[PBE] GaAgCs2Cl6 (P-3m1, No. 164): lattice parameter along the a axis = 7.403 angstrom, c-axis length = 6.736 angstrom, density ρ = 3.408 g/cm3, nearest-neighbor distance averaged over all atoms = 2.707 angstrom, minimum first-shell coordination distance d_min of Ag = 2.772 angstrom, longest Ag bond length in the first coordination shell = 2.772 angstrom